At the r2SCAN+D3(BJ) level, indium-site germanium (site 3 of 3) in In3Se2S (space group No. 12) (substituted fraction x = 1/18) shows a lattice constant a of 11.73 Å, a lattice constant b of 4.043 Å, a lattice constant c of 13.69 Å, a mean distance from the doped site to its 4 nearest neighbours of 2.612 Å and a change in volume per atom of -2.117 %.